Computed values

In₅ZnS₈ (F4̄3m); phonons alone in r2SCAN, at 300 K; electron λ_mfp (300 K, r2SCAN, any SOC correction applied): 5.2 nm; r2SCAN electron-phonon resistivity at 300 K, SOC-corrected where applicable: 72.28 μΩ-cm
Li₃As (P6₃/mmc); strained cells' stresses (r2SCAN+rVV10); longitudinal modulus used as AMSET input: 82 GPa
Mn₂TeO₆ (P4₂/mnm); Boltzmann equation in r2SCAN (remark: without scattering by spins); max/min LTC anisotropy at 300 K (DFT-r2SCAN + BTE): 1.44; minimum over directions of the lattice thermal conductivity κ_l at 300 K from r2SCAN Boltzmann transport: 11.06 W m⁻¹ K⁻¹; average lattice thermal conductivity at 300 K (r2SCAN): 12.7 W m⁻¹ K⁻¹
LuMoO4 (P-1), temperature: 300; HSE; κ_L along c at 300 K (HSE06, phonon BTE): 5.75 W m⁻¹ K⁻¹